r2SCAN+U predicts that CrK2O3 (space group C2/c, #15) (remark: the magnetic order is undecided) has a maximum atomic magnetic moment μ_max of 1.57 μB, a μ0M of 0.25 T and an E(lowest non-FM order) − E(FM) of 0.0 meV per magnetic atom. r2SCAN+rVV10 predicts that Ca3Cu2O4Br2 (space group I4/mmm) has a maximum atomic magnetic moment μ_max of 0.49 μB, a μ0M of 0.00 T and an E(lowest non-FM order) − E(FM) of -62 meV per magnetic atom. r2SCAN predicts that Li3O9Ti4 (space group Cm, #8) (remark: the magnetic order is undecided) has a maximum atomic magnetic moment μ_max of 0.25 μB, a μ0M of 0.07 T, an unsigned degree of spin polarisation at EF of 97 % and an E(lowest non-FM order) − E(FM) of 3 meV per magnetic atom. r2SCAN predicts that MnNi4Th (space group Cmmm, #65) has a maximum atomic magnetic moment μ_max of 3.48 μB, a μ0M of 0.62 T, an unsigned degree of spin polarisation at EF of 29 % and an E(lowest non-FM order) − E(FM) of 60 meV per magnetic atom.